First-principles data

Task: estimate the optB88-vdW//rev-vdW-DF2 result for the reaction SiBrI2* → SiI2* + Br* on Sc/Si-terminated ScSi(010) (axes c < a < b) (remark: the same calculation in rev-vdW-DF2 missed its lab check; the saddle is mainly another motion than the bond's breaking; a reactant or product has no intact minimum; further bonds break past the saddle).
Answer: energy barrier for the surface reaction from the adsorbed initial state 0.02 eV

Q: What does optB88-vdW//rev-vdW-DF2 give for the elementary step SiBr2Cl* → SiBr2* + Cl* on the Si-terminated (210) surface of HfSi (cell with b < c < a) (remark: the same calculation in rev-vdW-DF2 missed its lab check)?
A: The energy barrier for the surface reaction from the adsorbed initial state is 0.14 eV.

Q: What does RPBE//rev-vdW-DF2 give for the reaction Sc(Me-amd)Cp2* → Sc(cyclo[CCHCHCHCH])(Me-amd)(Cp)* + H* on Al/Sc-terminated Al3Sc(111) precovered with 15.3 Al per nm² (2.03 nm² cell, Me-amd: N,N'-dimethylacetamidinate) (remark: the surface itself rearranges; the layer rearranges into a higher form than its reference, and a lower one may exist; the barrier may be too low, as DFT didn't follow the whole path; only an estimate, as no saddle converged; the reactant is unbound in this method, so this means little)?
A: The energy barrier for the surface reaction from the adsorbed initial state is 1.12 eV.

Task: estimate the r²SCAN+rVV10//rev-vdW-DF2 result for the elementary step CH3CH(CH3)OH* → CH3C(CH3)OH* + H* on CH2CHCH2-covered Rh(111) with 3.0 preadsorbed CH2CHCH2 per nm² (1.01 nm² cell) (remark: the same calculation in rev-vdW-DF2 missed its lab check on clean surfaces' barriers; the slab's lower magnetic state isn't used).
Answer: energy barrier for the surface reaction from the adsorbed initial state 0.96 eV and ETS relative to the gas-phase reactant 0.16 eV

Q: What does rev-vdW-DF2 give for the reaction NiCp(NO)* → Ni(NO)* + (Cp)* on Ni/Si-terminated NiSi(111) precovered with 2.6 H per nm² (1.16 nm² cell) (remark: this method missed its lab check on clean surfaces' barriers; DFT didn't follow the whole path)?
A: The energy barrier for the surface reaction from the adsorbed initial state is 0.99 eV, the ETS relative to the gas-phase reactant is -1.29 eV and the difference in gas-referenced transition-state energy between the covered and clean surfaces (covered − clean) is 0.33 eV.

Task: estimate the rev-vdW-DF2 result for the reaction cyclo[CH2CH2CH2CHCHCH]* → chd* + H* on Si-terminated hexagonal MoSi2(10-11) (chd: 1,3-cyclohexadiene) (remark: this method missed its lab check).
Answer: energy barrier for the surface reaction from the adsorbed initial state 0.92 eV

Q: What does rev-vdW-DF2 give for the elementary step (CH3)3CNH2* → CH3C(CH2)(CH3)NH2* + H* on NH-covered Ir(111) with 7.8 preadsorbed NH per nm² (1.03 nm² cell) (remark: this method missed its lab check on clean surfaces' barriers; the layer has a lower arrangement that the search missed; the barrier may be too high, as the path starts above the reactants' lowest state; the layer rearranges into a higher form than its reference, and a lower one may exist)?
A: The energy barrier for the surface reaction from the adsorbed initial state is 1.63 eV and the ETS relative to the gas-phase reactant is 1.00 eV.

Task: estimate the rev-vdW-DF2 result for the elementary step MoF5* → MoF4* + F* on NH-covered Mo(110) with 10.7 preadsorbed NH per nm² (1.12 nm² cell) (remark: this method missed its lab check on clean surfaces' barriers; the layer rearranges into a higher form than its reference, and a lower one may exist; an adsorbed state may be short-lived; it may split as it lands; the barrier may be too high, as the path starts above the reactants' lowest state; the saddle has no imaginary mode on a rigid slab).
Answer: energy barrier for the surface reaction from the adsorbed initial state 0.61 eV

Task: estimate the RPBE//rev-vdW-DF2 result for the reaction Ni(dmap)* → Ni(CH3N(CH3)CH2C(CH3)O)* + H* on Al-terminated NiAl(100) (dmap: 1-dimethylamino-2-propoxide) (remark: the barrier may be too low, as DFT didn't follow the whole path).
Answer: energy barrier for the surface reaction from the adsorbed initial state 1.38 eV

Q: What does optB88-vdW//rev-vdW-DF2 give for the reaction Cu(P(CH3)3)(acac)* → Cu(P(CH3)3)* + acac* on Al/Cu-terminated η2-CuAl(001) (axes b < c < a) (acac: acetylacetonate) (remark: the same calculation in rev-vdW-DF2 missed its lab check)?
A: The energy barrier for the surface reaction from the adsorbed initial state is 0.24 eV and the ETS relative to the gas-phase reactant is -3.25 eV.

Task: estimate the rev-vdW-DF2 result for the dissociation of adsorbed TiBr4 into adsorbed TiBr3 and Br on the H-covered, Al-terminated Al3Ti(110) surface (17.1 H nm⁻²) (1.4 nm² cell) (remark: this method missed its lab check on clean surfaces' barriers; the layer rearranges into a higher form than its reference, and a lower one may exist; the search may have missed a lower arrangement of the layer).
Answer: energy barrier for the surface reaction from the adsorbed initial state 0.60 eV

Task: estimate the rev-vdW-DF2 result for the reaction SiH3Cl* → SiH2Cl* + H* on Si-terminated TaSi2(10-12) precovered with 7.9 Br per nm² (1.53 nm² cell) (remark: this method missed its lab check on clean surfaces' barriers; the surface itself rearranges; an adsorbed state may be short-lived; the layer has a lower arrangement that the search missed; may include a further rebuilding of the surface).
Answer: energy barrier for the surface reaction from the adsorbed initial state 1.08 eV

Q: What does rev-vdW-DF2 give for the reaction Ru(dmpd)2* → Ru(dmpd)* + dmpd* on Ru(0001) (dmpd: 2,4-dimethylpentadienyl) (remark: this method missed its lab check; the path may rise further; only an estimate, as no saddle converged)?
A: The energy barrier for the surface reaction from the adsorbed initial state is 0.30 eV and the ETS relative to the gas-phase reactant is -1.15 eV.

Task: estimate the optB88-vdW//rev-vdW-DF2 result for the reaction Ti(CH3)2Cp2* → Ti(CH3)Cp2* + CH3* on Si-terminated C54-TiSi2(111) precovered with 7.7 CH3 per nm² (1.82 nm² cell) (remark: the same calculation in rev-vdW-DF2 missed its lab check on clean surfaces' barriers; the surface itself rearranges).
Answer: energy barrier for the surface reaction from the adsorbed initial state 1.19 eV, ETS relative to the gas-phase reactant 0.38 eV and difference in gas-referenced transition-state energy between the covered and clean surfaces (covered − clean) 1.00 eV

Task: estimate the rev-vdW-DF2 result for the reaction MoH2(Cp)* → MoH2* + (Cp)* on Si-terminated Mo5Si3(110) (remark: this method missed its lab check; the saddle has no imaginary mode on a rigid slab; the barrier may be far too high, as the path may not begin at the reactant's lowest pose).
Answer: energy barrier for the surface reaction from the adsorbed initial state 2.46 eV

Task: estimate the rev-vdW-DF2 result for the elementary step CF2C(O)CHC(CF)O* → CC(O)CHC(CF2)O* + F* on the Al/Cu-terminated θ-CuAl2(101) surface (remark: this method missed its lab check).
Answer: energy barrier for the surface reaction from the adsorbed initial state 0.18 eV

Q: What does optB88-vdW//rev-vdW-DF2 give for the reaction Ru(Me-amd)2(CO)2* → Ru(CH3NC(CH3)NCH2)(Me-amd)(CO)2* + H* on Al/Ru-terminated RuAl(110) (Me-amd: N,N'-dimethylacetamidinate) (remark: the same calculation in rev-vdW-DF2 missed its lab check)?
A: The energy barrier for the surface reaction from the adsorbed initial state is 0.39 eV and the ETS relative to the gas-phase reactant is -3.76 eV.

Q: What does r²SCAN+rVV10//rev-vdW-DF2 give for the reaction Co(acac)2* → Co(CH3C(O)CHC(CH2)O)(acac)* + H* on Si-terminated CoSi2(111) precovered with 16.1 Si per nm² (1.49 nm² cell, acac: acetylacetonate) (remark: the same calculation in rev-vdW-DF2 missed its lab check on clean surfaces' barriers; may be bound too weakly, as this method favours another spin)?
A: The energy barrier for the surface reaction from the adsorbed initial state is 1.02 eV, the ETS relative to the gas-phase reactant is -0.89 eV and the difference in gas-referenced transition-state energy between the covered and clean surfaces (covered − clean) is 0.60 eV.

Task: estimate the RPBE//rev-vdW-DF2 result for the reaction HF* → F* + H* on Pt(111).
Answer: energy barrier for the surface reaction from the adsorbed initial state 1.02 eV and ETS relative to the gas-phase reactant 0.99 eV

Q: What does RPBE//rev-vdW-DF2 give for the reaction Co(CH3N(CH3)CH2CHN(CH3)CH3)Cl* → CoCl* + CH3N(CH3)CH2CHN(CH3)CH3* on Co(0001) (remark: an earlier saddle may be higher)?
A: The energy barrier for the surface reaction from the adsorbed initial state is 0.90 eV.

Task: estimate the RPBE//rev-vdW-DF2 result for SiH2Cl2* dissociation to SiH2Cl* and Cl* on the Co/Si-terminated CoSi(100) surface at a preadsorbed CO coverage of 3.4 nm⁻² (1.17 nm² cell) (remark: the barrier may be too high, as the path starts above the reactants' lowest state).
Answer: energy barrier for the surface reaction from the adsorbed initial state 0.75 eV, reverse barrier referenced to the products adsorbed separately 0.85 eV and ETS relative to the gas-phase reactant 0.05 eV

Q: What does rev-vdW-DF2 give for the reaction Hf(HCl)(NH2)Cl2* → Hf(NH2)Cl2* + HCl* on Hf/N-terminated HfN(100) (remark: this method missed its lab check; freeing the products takes more than this barrier; a reactant or product has no intact minimum; further bonds break past the saddle)?
A: The energy barrier for the surface reaction from the adsorbed initial state is 0.24 eV.

Q: What does rev-vdW-DF2 give for the decomposition of surface-bound CH3CH(CH3)NCHCH to surface-bound CH3CH(CH3)N and C2H2 on aluminum-terminated Ni2Al3(10-11) (remark: this method missed its lab check)?
A: The energy barrier for the surface reaction from the adsorbed initial state is 1.29 eV.

Q: What does r²SCAN+rVV10//rev-vdW-DF2 give for the dissociation of adsorbed SiHCl3 into adsorbed SiCl3 and H on the Br-covered, Si-terminated Mo3Si(110) surface (7.4 Br nm⁻²) (1.35 nm² cell) (remark: the same calculation in rev-vdW-DF2 missed its lab check on clean surfaces' barriers; the layer rearranges into a higher form than its reference, and a lower one may exist; DFT didn't follow the whole path)?
A: The energy barrier for the surface reaction from the adsorbed initial state is 1.35 eV and the ETS relative to the gas-phase reactant is 1.00 eV.